Computed values

Task: estimate the SevenNet-l3i5 (machine-learned potential) result for Ag3 Ba2 La1 O6 (P4/mmm, No. 123).
Answer: E$_{form}$ -1.6 eV atom⁻¹

Q: What does SevenNet-0 (machine-learned potential) give for Sr3HfF10 (Pmmm)?
A: The E$_{form}$ is -3.8 eV atom⁻¹.

Task: estimate the r2SCAN meta-GGA result for O2 Pb1 Se1 Ti1 (P4/mmm, No. 123).
Answer: E$_{form}$ -1.8 eV atom⁻¹

Task: estimate the DFT (PBE) result for O9 Pb3 Ti2 Zr1 (P4mm, No. 99).
Answer: E$_{form}$ -2.4 eV atom⁻¹

Task: estimate the SevenNet-l3i5 (machine-learned potential) result for MoReS2Se2 (P3m1) (remark: doubtful: it includes the strain energy of another functional's geometry).
Answer: E$_{form}$ -0.5 eV atom⁻¹

Q: What does DFT (PBE) give for Bi1 Ge1 Sb1 Te4 (I$\bar{4}$m2, No. 119)?
A: The E$_{form}$ is 0.0 eV atom⁻¹.

Task: estimate the DFT (PBEsol) result for Ge1 Sb2 Se2 Te2 (Imm2, No. 44).
Answer: E$_{form}$ -0.1 eV atom⁻¹

Task: estimate the PET-OMat-S (machine-learned potential) result for Ga1 Rh1 Ti2 (Pmmm, No. 47).
Answer: E$_{form}$ -0.6 eV atom⁻¹